First-principles data

DFT (r2SCAN) run on melt-quenched amorphous B₀.₆₅Si₀.₂₄Al₀.₁₁Ox (remark: a learned potential made the glass) finished: total dielectric constant (electronic + ionic) = 3.902
DFT (r2SCAN) run on amorphous calcium-aluminum (60 at.% Ca and 40 at.% Al) (remark: a learned potential made the glass; not converged) finished: Seebeck coefficient at room temperature = 2.4 uV/K